Calculated properties

With transition-state theory on r2SCAN+rVV10, we obtain for the etch step (*O)3GeF + HCl(g) → (*O)2GeClF + *OH (HCl breaking the Ge-O back bond; Ge in place of the reacting Si atom) on low-cristobalite SiO2(101) carrying 4.9 single silanol (≡Si–OH) sites per nm² (in-plane cell area of 1.63 nm²) (remark: this method missed its lab check on barriers) a log₁₀[r(1 Torr, 25 °C)/s⁻¹] for reaction from the gas phase (r per free site) of -6.5, a log₁₀[r(1 Torr, 250 °C)/s⁻¹] for reaction from the gas phase (r per free site) of -2.7, a log₁₀[r(1 Torr, 600 °C)/s⁻¹] for reaction from the gas phase (r per free site) of -0.6, a log base 10 of the per-second reaction rate constant of the adsorbed species at 25 °C of -1.7, a log base 10 of the per-second reaction rate constant of the adsorbed species at 250 °C of 3.9 and a log base 10 of the per-second reaction rate constant of the adsorbed species at 600 °C of 6.9.
Calculations on the reaction GeCl4(g) + H* → GeCl3* + HCl(g) (exchange with a surface group; the two bonds swap partners) at a surface Si atom on Si(001)-(2×1):H (surface supercell of 2.36 nm²) with transition-state theory on ωB97M-V//r2SCAN+rVV10 (remark: not checked against measurements) yield a log10 of the gas-surface reaction rate in s⁻¹ per free site at a reactant gas pressure of 1 Torr and 400 °C of -8.1, a log10 of the gas-surface reaction rate in s⁻¹ per free site at a reactant gas pressure of 1 Torr and 600 °C of -5.6, a log10 of the gas-surface reaction rate in s⁻¹ per free site at a reactant gas pressure of 1 Torr and 800 °C of -3.9, a log10 of the gas-surface reaction rate in s⁻¹ per free site at a reactant gas pressure of 1 Torr and 1000 °C of -2.7, a log10[k(400 °C)/s⁻¹], starting from the adsorbed state of 0.1 and a log10[k(600 °C)/s⁻¹], starting from the adsorbed state of 3.1.
Calculations on the reaction Si-H* + WF6 → Si-WF5* + HF (ligand exchange on a hydrogen-ended surface) on dimerized Si0.5Ge0.5(100)-2×1 with one H adsorbed at each end of every dimer (surface supercell of 1.22 nm²) with transition-state theory on r2SCAN+rVV10 (remark: not checked against measurements; a higher saddle may lie on the way; one random arrangement of the alloy) yield a log10 of the gas-surface reaction rate in s⁻¹ per free site at a reactant gas pressure of 1 Torr and 100 °C of -17.4, a log10 of the gas-surface reaction rate in s⁻¹ per free site at a reactant gas pressure of 1 Torr and 200 °C of -13.4, a log10 of the gas-surface reaction rate in s⁻¹ per free site at a reactant gas pressure of 1 Torr and 300 °C of -10.7, a log10 of the gas-surface reaction rate in s⁻¹ per free site at a reactant gas pressure of 1 Torr and 400 °C of -8.8, a log10[k(100 °C)/s⁻¹], starting from the adsorbed state of -10.7 and a log10[k(200 °C)/s⁻¹], starting from the adsorbed state of -5.9.